Simulation summary

With r2SCAN+SOC, we obtain for negative charge carriers (e⁻) in strontium aluminum oxide SrAl12O19 in P6_3/mmc a Seebeck coefficient α for a doping density of 1e+18/cm³ at 900 K of -535 uV/K, a Seebeck coefficient α for a doping density of 1e+19/cm³ at 900 K of -338 uV/K and a Seebeck coefficient α for a doping density of 1e+20/cm³ at 900 K of -156 uV/K. With r2SCAN, we obtain for the platinum indium antimonide Pt5InSb in P4/mmm a hyperbolic spectral bandwidth Δ(ħω) of 0.00 eV. Calculations on Cs2LiNpCl6 in Fm-3m with HSE06 yield a computed smallest direct band-gap energy Eg,dir of 3.75 eV. Calculations on Mn2TeSe3 in P-3m1 with r2SCAN+SOC yield a μ₀H_K of 18 T. With r2SCAN, we obtain for Sr2Ir3PdSn4 intermetallic in P-4m2 a C44 of 15.0 GPa. With r2SCAN, we obtain for the barium silver nitride Ba6AgN in R-3 a principal EFG component Vzz at the N site of 0.00 ×10²¹ V/m². With r2SCAN+rVV10, we obtain for Au-197 Mossbauer data on gold antimonide AuSb3 in R-3m a quadrupole splitting ΔEQ of Au of 0.31 mm/s, a principal EFG component Vzz at the Au site of 2.95 ×10²¹ V/m² and a η of the EFG at Au of 0.00. Calculations on the vanadium indium carbide V3InC in Cmcm with r2SCAN+SOC yield a magnetocrystalline anisotropy K of 0.042 MJ/m³ and a magnetocrystalline anisotropy energy of 0.0060 meV per magnetic atom. Calculations on Cu2ZnGeTe2S2 in Fmm2 with r2SCAN yield a one-dimensional r.m.s. amplitude of vibration of copper atoms at 0 K of 0.053 Å, a one-dimensional r.m.s. amplitude of vibration of zinc atoms at 0 K of 0.050 Å, a one-dimensional r.m.s. amplitude of vibration of germanium atoms at 0 K of 0.042 Å, a one-dimensional r.m.s. amplitude of vibration of tellurium atoms at 0 K of 0.038 Å and a one-dimensional r.m.s. amplitude of vibration of sulfur atoms at 0 K of 0.051 Å. Calculations on Pt2Zn3 intermetallic in C2/m with r2SCAN yield a principal EFG component Vzz at the Pt site of -13.5 ×10²¹ V/m² and a η of the EFG at Pt of 0.34. Calculations on negative charge carriers (e⁻) in calcium bismuth oxide Ca2Bi2O5 in P-1 with r2SCAN+SOC yield a maximum PF/τ at 900 K of 3.4 ×10¹⁰ W/(m K² s). With r2SCAN+SOC, we obtain for RbFeP2O7 in P21/c a magnetocrystalline anisotropy K of 0.028 MJ/m³ and a magnetocrystalline anisotropy energy of 0.027 meV per magnetic atom.